vdW-DF predicts that HfPd2O6 in P-31m has an electron effective mass m* of 0.53 m_e.